r²SCAN predicts that Sr2SiF8 in C2/m (+2% uniaxial strain along [001]) has a softest optical mode frequency at q = 0 (negative if unstable) of 76.12 1/cm.